Simulation summary

transition-state theory with Eckart tunneling on PW6B95-D3(BJ)//ωB97X-D3(BJ) run on gas-phase protolysis TaH3Cp2 + CH3OH → TaH2(CH3O)Cp2 + H2 (remark: the same calculation in ωB97M-V missed its lab check on rates) finished: decadic logarithm of the reaction rate constant in cm³ per molecule per second at 100 °C in the high-pressure limit = -30.8, decadic logarithm of the reaction rate constant in cm³ per molecule per second at 200 °C in the high-pressure limit = -27.3, decadic logarithm of the reaction rate constant in cm³ per molecule per second at 300 °C in the high-pressure limit = -25.0, decadic logarithm of the reaction rate constant in cm³ per molecule per second at 400 °C in the high-pressure limit = -23.3
LAK on r²SCAN geometries run on amorphous In-Ga mixed oxide with a molar In-to-Ga ratio of 1:5, O atom (bonded to 3 Ga; 3.93 Å from the defect) at interstitial H (charge -1; as a hydroxyl; nearest metals Ga at 2.6 Å, In at 2.7 Å, Ga at 2.8 Å, Ga at 2.9 Å and Ga at 3.2 Å) (remark: such values missed their lab check; a learned potential made the glass; metals trap two of the electrons, and in HSE06 such forms are almost never as stable as charge +1; includes a lasting rearrangement of the glass) finished: ¹⁷O QCC (C_Q) = 5.32 MHz
r²SCAN ΔSCF on r²SCAN+rVV10 geometries run on hydroxyl-covered wurtzite-type ZnO(0001) bearing 5.6 bridge-bonded OH groups per square nanometer, surface Zn atom (bonded to 3 O, and to C of the adsorbate; 1.1 Å below the adsorbate-free surface's top heavy atom) beside intact adsorbed C2H4, coverage 0.92 per nm² (remark: the slab has an unscreened polarization field; a bond of the surface opens) finished: Zn 2p3/2 final-state shift vs. the substrate line = -0.26 eV
DFT-PBEsol run on (100)-oriented TiO2/SnO2 superlattice in the rutile structure, 7 and 1 cation planes in turn, stress-free, space group P2, the ideal rutile cell's axes (remark: the same calculation in PBEsol on the r2SCAN+rVV10 structure missed its lab check; the rutile cell can't hold a distortion that may lower it) finished: optical dielectric constant along the a axis = 6.69, ion-clamped dielectric constant along b = 6.84, c-axis electronic dielectric constant = 8.03
HSE06 on r²SCAN geometries run on amorphous In-Zn mixed oxide with a molar In-to-Zn ratio of 1:3, In atom (bonded to 6 O at 2.10 to 2.30 Å), defect-free, quenched sample 5 (remark: such values missed their lab check, which had only other elements; a learned potential made the glass) finished: ¹¹⁵In quadrupole coupling C_Q (eQV_zz/h) = 159 MHz
r²SCAN+rVV10 run on bilayer of BiTeBr (Br-Bi-Te from the bottom) on BiTeBr (Te-Bi-Br from the bottom) with its upper layer shifted 1/6 of the cell's long diagonal from AbC CbA stacking, sites lettered from the bottom, anions in capitals, AbC AcB is at 1/3 (remark: not checked against measurements) finished: relative stacking energy (AbC AcB set to zero) = 52.59 meV per unit cell, van der Waals gap (distance between facing atomic planes) = 3.469 Å, electrostatic potential jump from the vacuum below to the vacuum above = -2.6 mV
optB86b-vdW on r²SCAN geometries run on Hf (#194), Li_i (remark: not checked against measurements) finished: dissolution energy of Li, referenced to bulk Li = 2.87 eV
DFT (LDA) run on bilayer of boron phosphide on MoSSe (Se-Mo-S from the bottom) in AbA Cb stacking, sites lettered from the bottom, anions in capitals, strained to a common lattice (remark: not checked against measurements) finished: E − E(AbA Ba) = -30.47 meV per unit cell, van der Waals gap (distance between facing atomic planes) = 3.141 Å, electrostatic potential jump from the vacuum below to the vacuum above = -395.9 mV, rigid-layer shear mode frequency = 32.3 cm^-1, rigid-layer breathing mode frequency = 60.1 cm^-1
PBEsol on rescaled r²SCAN geometries run on ZrN (#225), suspended (100)-oriented film, 2.98 nm in thickness,, 13 atomic layers, 300 K, current along [011] (remark: not checked against measurements) finished: ballistic electrical conductance per unit width with a rigid -0.2 eV shift of the Fermi level = 37.3 G₀/nm, ballistic electrical conductance per unit width with a rigid -0.1 eV shift of the Fermi level = 38.7 G₀/nm, ballistic electrical conductance per unit width with a rigid +0.1 eV shift of the Fermi level = 40.2 G₀/nm, ballistic electrical conductance per unit width with a rigid +0.2 eV shift of the Fermi level = 41.6 G₀/nm
HSE06 on r²SCAN geometries run on amorphous mixed oxide of indium, gallium and zinc in the atomic proportions 2:1:3, In atom (bonded to 5 O at 2.05 to 2.27 Å), defect-free, quenched sample 3 (remark: such values missed their lab check, which had only other elements; a learned potential made the glass) finished: ¹¹⁵In quadrupole coupling C_Q (eQV_zz/h) = -147 MHz
HSE06-D3(BJ)//r²SCAN+rVV10 run on β-Si3N4(0001) with 6.0 × 10¹⁴ Si-H and 6.0 × 10¹⁴ NH cm⁻², etch step (*N)2(*NH)SiH + HF(g) + H2O(g) → (*N)(*NH)SiHF + *NH + H2O(g) (HF breaking the Si-N back bond (to *N), with H2O as the proton's relay), 1.50 nm² cell (remark: r2SCAN+rVV10 missed its lab check on barriers) finished: intrinsic activation barrier (referenced to the adsorbed reactants) = 1.03 eV, ETS (relative to separated reactants) = 0.08 eV, energy barrier for the back reaction from the adsorbed product complex = 0.29 eV
a mean-field microkinetic model on rev-vdW-DF2 (worse than guessing on published processes) run on thermal ALD of CoSi2 on Co/Si-terminated CoSi2(110) from Co(tmeda)Cl2, then Si2H6, doses: 10 Pa for 2 s then 100 Pa for 10 s, with 5 s purges, tmeda: tetramethylethylenediamine (remark: this model missed its lab check; growth from the precursor alone may be false; the model has no sink for the precursor's carbon, so any that stays limits growth; some by-products' volatility is assumed; saturation is unsure, as dense layers rebuild the surface; a dose's limit may be the assumed depth at some temperatures) finished: T_min of the ALD window (scan range 50–400 °C) = 250 °C
TASK run on O interstitial near the amorphous Al2O3/amorphous InGa3Zn2O8 interface, 2.2 Å into the amorphous InGa3Zn2O8 from interface 1, bonded to 1 Al + 1 In + 1 Zn at charge +2, bonded to 2 Al + 1 Ga + 1 Zn at charge -2 (remark: one site in one model; includes a wider rearrangement of the stack; the defect moves or rebonds away from this site; not converged with the cell's size; the same calculation in HSE06 missed its lab check) finished: effective electron correlation energy, U_eff, of the defect in charge state +1 = 0.50 eV
r²SCAN on HSE06 geometries run on GaN, Re_Ga, charge +2, spin 1, about C3v symmetry, nucleus: N with 1 Re at 1.94 Å and 3 Ga at 2.03 Å, 1.94 Å from the atom with the most spin (remark: in a test radical the isotropic part was over 25% off the all-electron value) finished: ¹⁴N Fermi contact hyperfine constant = 1.84 MHz, nitrogen-14 anisotropic hyperfine parameter (A∥ − a)/2 = -1.61 MHz
binary-encounter-Bethe (BEB) theory on G0W0 levels//ωB97X-D3(BJ) run on gaseous SiHBr3, name: tribromosilane (remark: not checked against measurements) finished: total electron ionization cross section at 12 eV = 0.473 Å², total electron ionization cross section at 15 eV = 3.02 Å², total electron ionization cross section at 20 eV = 7.20 Å², total electron ionization cross section at 30 eV = 12.3 Å², total electron ionization cross section at 50 eV = 15.6 Å², total electron ionization cross section at 70 eV = 15.7 Å²
DFT-r2SCAN run on amorphous mixed oxide of indium, gallium and zinc in the atomic proportions 3:1:1, O atom (bonded to 3 In and 1 Zn; 3.12 Å from the defect) (the higher in shift of 2 such) at an O vacancy holding one H (charge -1; as H on metal; the missing O was bonded to 2 In and 2 Zn; nearest metals Zn at 1.8 Å, Zn at 1.9 Å, In at 2.1 Å, In at 2.6 Å and Zn at 3.7 Å) (remark: not checked against measurements; a learned potential made the glass; it may ionize in a larger cell; metals trap two of the electrons, and in HSE06 such forms are almost never as stable as charge +1; without the cell's charged background, about 0.2 eV higher per unit of positive charge; with the core hole its sign may differ) finished: initial-state chemical shift of the O 1s binding energy from its mean in the defect-free film = 0.28 eV, initial-state contribution to the O 1s binding energy shift, referenced to the same atom with no defect present = 0.01 eV
rev-vdW-DF2 with HSE06 band edges run on alpha-Ga2O3 (#167), Er_Ga, with the pure elements as reservoirs (remark: the guest's 4f shell is frozen; not checked against measurements) finished: formation energy ΔEf with the Fermi level at the center of the bandgap = -2.81 eV, lowest-formation-energy charge state at midgap = 0.00 e
rev-vdW-DF2 run on reaction Si2Cl6* → 2 SiCl3* on Si-terminated IrSi(011) (axes b < a < c) precovered with 19.1 Ir per nm², 1.57 nm² cell (remark: this method missed its lab check on clean surfaces' barriers; DFT didn't follow the whole path; the saddle is mainly another motion than the bond's breaking) finished: Ea,app (from the gas-phase reactant) = -0.20 eV
DFT-HSE06 run on 3R-MoS2, I_S, on the 3a site with 3 Mo neighbours at a mean 2.40 Å (remark: this method missed its lab check) finished: highest thermodynamically stable charge state = 1 e
HSE06 on r²SCAN geometries run on amorphous In-Zn mixed oxide with a molar In-to-Zn ratio of 2:1, Zn atom (with a share of the trapped electrons; neighbours O at 1.96, 1.98 and 2.07 Å; nearest metal In at 2.62 Å; 3.88 Å from the defect) at interstitial H (charge -1; as a hydroxyl; nearest metals Zn at 2.5 Å, In at 2.6 Å, In at 2.6 Å, Zn at 2.7 Å and In at 2.9 Å) (remark: such values missed their lab check; a learned potential made the glass; it may ionize in a larger cell; metals trap two of the electrons, and in HSE06 such forms are almost never as stable as charge +1; includes a lasting rearrangement of the glass; the sign means little, as η is near 1) finished: C_Q(⁶⁷Zn) = 15.7 MHz, EFG asymmetry parameter η = 0.99
rev-vdW-DF2 run on hydroxylated monoclinic HfO2(001), with 7.6 bridging OH per nm², band of the Hf-O stretch of OH bonded to three Hf (one mode per cell) at the reacting site after the step O-H* + HfCl4 → O-HfCl3* + HCl, 1.1 nm² cell (remark: such values missed their lab check in r2SCAN+rVV10; the product may have lower forms; less sure, as it couples to atoms that were held) finished: ν̃_harm = 474 cm^-1
rev-vdW-DF2 run on bare tetragonal SrTiO3(001), SrO-ended, ordered monolayer of the amine C4H11N (R-NH2 → RNH2*, R = butyl), 4.95 molecules per nm², 3 per cell (remark: this kind of calculation missed its lab check; such changes were mostly too negative) finished: coating-induced vacuum level shift without band bending = -0.31 eV
DFT-r2SCAN run on amorphous Ga-Zn mixed oxide with a molar Ga-to-Zn ratio of 2:1, Zn atom (bonded to 3 O and 1 H; to 4 O without the defect; 1.71 Å from the defect) at an O vacancy holding one H (charge +1; as H on metal; the missing O was bonded to 2 Ga and 1 Zn; nearest metals Ga at 1.7 Å, Zn at 1.8 Å, Ga at 3.0 Å, Zn at 3.3 Å and Ga at 3.5 Å) (remark: not checked against measurements; a learned potential made the glass; without the cell's charged background, about 0.2 eV higher per unit of positive charge; with the core hole its sign may differ) finished: initial-state chemical shift of the Zn 1s binding energy from its mean in the defect-free film = 0.27 eV, initial-state contribution to the Zn 1s binding energy shift, referenced to the same atom with no defect present = 0.73 eV
r²SCAN on r²SCAN+rVV10 geometries run on hydroxylated anatase TiO2(001) at a terminal OH coverage of 4.7 nm⁻², reacted SiMe3(NEt2) (turned into C7H20NSi (with H from the slab, with no bond to the surface)), coverage 0.78 per nm² (remark: the real surface's full reconstruction is left out; other products may be lower) finished: change in vacuum level on adsorption (after minus before) = -1.72 eV
HISS run on Si dangling bond (backed by three O) with Al in place of the Si near the interface of SiO2 on Si0.5Ge0.5(001) strained to Si, 3.2 Å into the amorphous SiO2 from interface 2 (remark: one site in one model; shallow levels aren't counted) finished: equilibrium defect charge state across the full band gap of Si0.5Ge0.5 = 0.00 e
r²SCAN-D4//ωB97X-D3(BJ) run on gas-phase dissociative electron attachment e⁻ + Cu(nacnac)(CNMe) → Cu(nacnac) + CNMe⁻ (as loosely held pieces), CNMe: methyl isocyanide, nacnac: N,N'-dimethyl-2,4-pentanediiminato (remark: not checked against measurements) finished: thermochemical reaction threshold ΔE(0 K) = 1.94 eV
rev-vdW-DF2 run on hydrogen-terminated silicon (100)-(2×1) with one hydrogen atom at each end of every dimer, band of the symmetric C-H stretch of CH3 bonded to O (one mode per cell) at the reacting site after the step Si-H* + Hf(MeCp)2Me(OMe) → Si-Hf(MeCp)2(OMe)* + CH4, 1.2 nm² cell (remark: the product may have lower forms) finished: ν̃_harm = 2873 cm^-1
r²SCAN with HSE06 band edges run on ordered Hf0.5Zr0.5O2 (#2), K_Hf, an ordered alloy (remark: a further charge may be stable) finished: lowest stable defect charge state = -3 e
TASK run on an O vacancy near the interface of HfO2 on In-terminated InP(001), 1.2 Å into the amorphous HfO2 from interface 1, the upper cation-terminated (001) face of InP against HfO2, at a site bonded to 2 Hf + 1 In (remark: one site in one model; a nearby site is lower; a lower state of another sort isn't counted; a lower structure may be missing; the same calculation in HSE06 missed its lab check) finished: +2/0 CTL relative to the InP VBM = 0.85 eV
DFT-r2SCAN run on RuAl (#221), vacancy-mediated migration of Os, on Ru's site, paired with a vacancy of Ru (remark: not checked against measurements) finished: vacancy–solute binding energy, positive for attraction = 0.00 eV
HSE06 + one-dimensional multiphonon theory run on monoclinic ZrO2, C_O, on the O site with 3 Zr neighbours at a mean 2.09 Å, net spin 2 μB at charge +2 and 1 μB at charge +1, in a metastable form at charge +1 (remark: one charge is never the lowest (negative U); the spin is unsure; from an extrapolated curve; other routes probably dominate; such values missed their lab check badly, and real capture can be far faster) finished: σn(T = 300 K) for direct multiphonon capture of an electron at a defect of charge +2 = 4.9e-18 cm², σn(T = 150 K) for direct multiphonon capture of an electron at a defect of charge +2 = 2.6e-18 cm², σn(T = 450 K) for direct multiphonon capture of an electron at a defect of charge +2 = 1.3e-17 cm², Cn (300 K, direct multiphonon capture, defect charge q = +2 before capture) = 3.3e-11 cm³/s, thermal activation energy of σn near 300 K, electron capture at q = +2 = 0.05 eV
DFT-r2SCAN run on an Al vacancy near the interface of SiO2 on the polar faces of Al0.25Ga0.75N, 5.8 Å into the Al0.25Ga0.75N from interface 1, the metal face, (0001), of Al0.25Ga0.75N against SiO2, at a site bonded to 4 N (remark: one site in one model; the defect moves or rebonds away from this site; not converged with the cell's size; an unsure charge correction; a broken-symmetry spin state; the same calculation in HSE06 missed its lab check) finished: effective electron correlation energy, U_eff, of the defect in charge state +2 = -0.31 eV